First-principles data

Crystal  Case  Functional  Remark  Result
a free-standing (100) film of 6 cation layers cut from antipolar orthorhombic (Pbca) HfO2  indexed on a 10.0 × 5.2 × 5.0 Å cell, at -1.5% biaxial strain, bare  r2SCAN+rVV10  not checked against measurements  surface formation energy (mean of both faces, relative to the equally strained crystal) 2.5 J/m^2; formation energy from unstrained monoclinic (P21/c) bulk 702.5 meV per cation; energy of the corresponding bulk at the same strain with respect to unstrained monoclinic (P21/c) bulk 46.0 meV per cation; magnitude of the vacuum-level step across the film 0.35 eV
free-standing (101) slab of polar orthorhombic (Pca21) ZrO2 with 4 cation layers  P_s along c, 1 × (F⁻ adsorbed on the + face, F replacing O on the − face) per cell of area 37 Å²  LDA on r2SCAN+rVV10 geometries  not checked against measurements  surface formation energy (mean of both faces, relative to the crystal and free HF and H2O at 0 K) 1.1 J/m^2; excess energy over the bulk monoclinic (P21/c) polymorph and free HF and H2O molecules at 0 K 695.5 meV per cation; bulk energy of the parent phase with respect to monoclinic P21/c bulk 40.1 meV per cation; reaction energy ΔE_r of the bare film with HF, releasing H2O, per pair of charges placed on the faces (negative if exothermic) -3.232 eV; E_vac(P+ face) − E_vac(P− face) -0.65 eV